When YBi2MnO6 [#1] is calculated with r2SCAN+U, the electron mass 4° off the a-axis is 1.3 m_0, the effective mass of electrons at an angle of 4° to the crystallographic b axis is 2.1 m_0 and the electron effective mass at 2° from the normal to the ab plane is 17 m_0.
We ran r2SCAN on Y2Ni3Ru [#166] and found that its elastic stiffness C11 is 204 GPa, its elastic stiffness C12 is 110 GPa, its elastic stiffness C13 is 104 GPa, its elastic stiffness C33 is 222 GPa, its elastic stiffness C44 is 47.0 GPa and its elastic stiffness C14 is 12.3 GPa.
We ran r2SCAN on Y2ScZnO [#123] and found that its spectral width of the hyperbolic regime is 0.00 eV and its mean ε2 over 800–2500 nm (interband only, no Drude term) is 18.
We ran r2SCAN on TlMn(SeO4)2 [#12] and found that its Se–O nearest-neighbor distance is 1.62 Å, its Mn–O nearest-neighbor distance is 1.94 Å and its Tl–O nearest-neighbor distance is 2.98 Å.
We ran HSE06 on KLiRhF6 [#149] and found that its calculated energy band gap is 2.27 eV.
We ran r2SCAN on Hf2ZrB6 [#191] and found that its DOS(EF) (with SOC) is 0.09 per eV per atom and its SOC-corrected cohesive energy is 7.15 eV atom⁻¹.
When FeIr5Al6 [#65] is calculated with r2SCAN, the magnetization M is 0.00 μB/atom.
When Nb2MnSi2 [#12] is calculated with r2SCAN, the elastic shear modulus is 110 GPa, the Young modulus is 274 GPa, the Poisson's ratio ν is 0.25, the theoretical density is 6.70 g/cm^3, the hydrostatic bulk modulus is 182 GPa and the universal elastic anisotropy (AU) is 0.24.
We ran r2SCAN+rVV10 on C30H40Br2O2S2 [#2] and found that its energy spacing of the two uppermost valence bands is 0.47 eV.
When Sr2ZnGa3 [#69] is calculated with r2SCAN, the interband part of Im ε(ω) at a photon energy of 0.5 eV is 33, the interband part of Im ε(ω) at a photon energy of 0.75 eV is 20, the interband part of Im ε(ω) at a photon energy of 1 eV is 18, the interband part of Im ε(ω) at a photon energy of 1.25 eV is 22, the interband part of Im ε(ω) at a photon energy of 1.5 eV is 25 and the interband part of Im ε(ω) at a photon energy of 2 eV is 8.2.
We ran r2SCAN on Mn6RuPt [P4/mmm] and found that its d(log moment)/d(log volume) is 0.69 and its hydrostatic bulk modulus is 126 GPa.
We ran r2SCAN on PdTi4S8 [#12] and found that its interband part of Im ε(ω) at a photon energy of 0.5 eV is 24, its interband part of Im ε(ω) at a photon energy of 0.75 eV is 25, its interband part of Im ε(ω) at a photon energy of 1 eV is 22, its interband part of Im ε(ω) at a photon energy of 1.25 eV is 14, its interband part of Im ε(ω) at a photon energy of 1.5 eV is 11 and its interband part of Im ε(ω) at a photon energy of 2 eV is 11.
When MgZn13 [#226] is calculated with r2SCAN, the average partial charge on magnesium by Bader partitioning is 1.45 e and the average partial charge on zinc by Bader partitioning is -0.11 e.
We ran r2SCAN on ZrCoZn3 [#11] and found that its maximum sphere-projected spin moment is 1.49 μ_B.
We ran r2SCAN on GdSnGe [#63] and found that its electric field gradient Vzz at Ge is -10.5 ×10²¹ V/m², its quadrupole asymmetry parameter for germanium is 0.51, its magnitude of the Ge quadrupole coupling constant is 50.0 MHz and its highest-frequency Ge NQR line is 8.15 MHz.
We ran r2SCAN+U on NaInPu2Cl8 [#10] and found that its mean atomic volume is 31.7 A^3/atom.
We ran r2SCAN+rVV10 on C12H12CdO6 [#15] and found that its average partial charge on cadmium by Bader partitioning is 1.39 e, its average partial charge on hydrogen by Bader partitioning is 0.26 e, its average partial charge on carbon by Bader partitioning is 0.25 e and its average partial charge on oxygen by Bader partitioning is -1.26 e.
We ran r2SCAN+U+rVV10 shifted to the HSE06 gap on CsYFeCl6 [#5] and found that its energy at which direct absorption first reaches 1 per micrometre is 5.30 eV, its calculated energy difference ΔE (absorption onset minus band gap) is 1.44 eV, its energy at which direct absorption first reaches 10 per micrometre is 5.78 eV, its direct absorption coefficient at 589 nm is 0.00 per μm and its photovoltaic efficiency limit of a 0.5 μm film from direct optical transitions is 0.0 %.
We ran r2SCAN on La2CrAl3 [R-3m] and found that its occupation n_3p per Al atom is 2.1 and its centre of gravity of the occupied Al 3p states with respect to the Fermi energy is -2.55 eV.
We ran r2SCAN on Li3CuO3 [#136] and found that its mean Bader atomic volume of lithium is 3.0 Å3, its mean Bader atomic volume of copper is 11.6 Å3 and its mean Bader atomic volume of oxygen is 15.4 Å3.
We ran r2SCAN+rVV10 on Cs3Ag2PdBr9 [P-3m1] and found that its density of electronic states at εF is 0.24 per eV per atom.
We ran r2SCAN+rVV10 on Nd5Sb3 [#193] and found that its occupation n_5d per Nd atom is 2.3, its centre of gravity of the occupied Nd 5d states with respect to the Fermi energy is -1.68 eV, its occupation n_5s per Sb atom is 1.5, its centre of gravity of the occupied Sb 5s states with respect to the Fermi energy is -9.48 eV, its occupation n_5p per Sb atom is 3.7 and its centre of gravity of the occupied Sb 5p states with respect to the Fermi energy is -2.74 eV.
When ScCoPdSn [#216] is calculated with r2SCAN, the magnetization M is 0.00 μB/atom.
When Cs2Na2ThO4 [#12] is calculated with r2SCAN shifted to the HSE06 gap, the principal index of refraction at λ = 589 nm with vibration direction 3° from c is 1.79, the refractive index along the b axis at 589 nm is 1.82 and the refractive index at 589 nm nearly normal to the bc plane is 1.88.